Simulation summary

Calculations on Ba₂FeSbS₅ (Pnma, no. 62) with r2SCAN+rVV10 yield a root-mean-square displacement of antimony atoms along a at 298 K of 0.107 Å, a u_rms(Sb) along b at 298 K of 0.115 Å, a 298 K rms displacement ⟨u_c²⟩^(1/2) of antimony atoms of 0.111 Å, a root-mean-square displacement of sulfur atoms along a at 298 K of 0.111 Å, a u_rms(S) along b at 298 K of 0.112 Å and a 298 K rms displacement ⟨u_c²⟩^(1/2) of sulfur atoms of 0.113 Å.
With r2SCAN, we obtain for LaNiIn (P6̄2m, no. 189) a 298 K rms displacement ⟨u_c²⟩^(1/2) of lanthanum atoms of 0.099 Å, an rms displacement of La perpendicular to c at 298 K of 0.102 Å, a 298 K rms displacement ⟨u_c²⟩^(1/2) of nickel atoms of 0.113 Å, an rms displacement of Ni perpendicular to c at 298 K of 0.126 Å, a 298 K rms displacement ⟨u_c²⟩^(1/2) of indium atoms of 0.105 Å and an rms displacement of In perpendicular to c at 298 K of 0.097 Å.
With r2SCAN, we obtain for moskvinite KNa₂YSi₆O₁₅ a root-mean-square displacement of yttrium atoms along a at 298 K of 0.069 Å, a u_rms(Y) along b at 298 K of 0.072 Å, a 298 K rms displacement ⟨u_c²⟩^(1/2) of yttrium atoms of 0.071 Å, a root-mean-square displacement of silicon atoms along a at 298 K of 0.080 Å, a u_rms(Si) along b at 298 K of 0.076 Å and a 298 K rms displacement ⟨u_c²⟩^(1/2) of silicon atoms of 0.078 Å.
With r2SCAN+rVV10, we obtain for MgSb₂S₄ (C2/m, no. 12) a root-mean-square displacement of magnesium atoms along a at 298 K of 0.112 Å, a u_rms(Mg) along b at 298 K of 0.105 Å, a 298 K rms displacement ⟨u_c²⟩^(1/2) of magnesium atoms of 0.133 Å, a root-mean-square displacement of antimony atoms along a at 298 K of 0.127 Å, a u_rms(Sb) along b at 298 K of 0.103 Å and a 298 K rms displacement ⟨u_c²⟩^(1/2) of antimony atoms of 0.128 Å.
With r2SCAN, we obtain for Ba₃Al₄O₉ (P1̄, no. 2) a root-mean-square displacement of barium atoms along a at 298 K of 0.091 Å, a u_rms(Ba) along b at 298 K of 0.094 Å, a 298 K rms displacement ⟨u_c²⟩^(1/2) of barium atoms of 0.095 Å, a root-mean-square displacement of aluminum atoms along a at 298 K of 0.080 Å, a u_rms(Al) along b at 298 K of 0.076 Å and a 298 K rms displacement ⟨u_c²⟩^(1/2) of aluminum atoms of 0.078 Å.
Calculations on Sr₂YAlS₅ (Cmc2₁, no. 36) with r2SCAN yield a root-mean-square displacement of strontium atoms along a at 298 K of 0.089 Å, a u_rms(Sr) along b at 298 K of 0.123 Å, a 298 K rms displacement ⟨u_c²⟩^(1/2) of strontium atoms of 0.112 Å, a root-mean-square displacement of yttrium atoms along a at 298 K of 0.079 Å, a u_rms(Y) along b at 298 K of 0.094 Å and a 298 K rms displacement ⟨u_c²⟩^(1/2) of yttrium atoms of 0.097 Å.
Calculations on Sc₃S₂ (R3̄m, no. 166) with r2SCAN yield a 298 K rms displacement ⟨u_c²⟩^(1/2) of scandium atoms of 0.083 Å, an rms displacement of Sc perpendicular to c at 298 K of 0.087 Å, a 298 K rms displacement ⟨u_c²⟩^(1/2) of sulfur atoms of 0.080 Å and an rms displacement of S perpendicular to c at 298 K of 0.076 Å.
With r2SCAN, we obtain for Ba₃YIrO₆ (R3̄c, no. 167) a 298 K rms displacement ⟨u_c²⟩^(1/2) of oxygen atoms of 0.079 Å and an rms displacement of O perpendicular to c at 298 K of 0.088 Å.
Calculations on BaGa₂Se₂S₂ (Cccm, no. 66) with r2SCAN+rVV10 yield a root-mean-square displacement of selenium atoms along a at 298 K of 0.101 Å, a u_rms(Se) along b at 298 K of 0.101 Å, a 298 K rms displacement ⟨u_c²⟩^(1/2) of selenium atoms of 0.124 Å, a root-mean-square displacement of sulfur atoms along a at 298 K of 0.106 Å, a u_rms(S) along b at 298 K of 0.123 Å and a 298 K rms displacement ⟨u_c²⟩^(1/2) of sulfur atoms of 0.109 Å.
With r2SCAN+rVV10, we obtain for ScSiTe₃ (P3̄1m, no. 162) a 298 K rms displacement ⟨u_c²⟩^(1/2) of scandium atoms of 0.130 Å, an rms displacement of Sc perpendicular to c at 298 K of 0.102 Å, a 298 K rms displacement ⟨u_c²⟩^(1/2) of silicon atoms of 0.120 Å, an rms displacement of Si perpendicular to c at 298 K of 0.100 Å, a 298 K rms displacement ⟨u_c²⟩^(1/2) of tellurium atoms of 0.122 Å and an rms displacement of Te perpendicular to c at 298 K of 0.104 Å.
With r2SCAN, we obtain for BaCa4Cu2N4 (P4/ncc) a 298 K rms displacement ⟨u_c²⟩^(1/2) of barium atoms of 0.131 Å, an rms displacement of Ba perpendicular to c at 298 K of 0.094 Å, a 298 K rms displacement ⟨u_c²⟩^(1/2) of calcium atoms of 0.083 Å, an rms displacement of Ca perpendicular to c at 298 K of 0.088 Å, a 298 K rms displacement ⟨u_c²⟩^(1/2) of copper atoms of 0.074 Å and an rms displacement of Cu perpendicular to c at 298 K of 0.094 Å.
Calculations on Tm₂Cu(SO₄)₂(TeO₃)₂ (P1̄, no. 2) with r2SCAN yield a root-mean-square displacement of oxygen atoms along a at 298 K of 0.102 Å, a u_rms(O) along b at 298 K of 0.102 Å and a 298 K rms displacement ⟨u_c²⟩^(1/2) of oxygen atoms of 0.101 Å.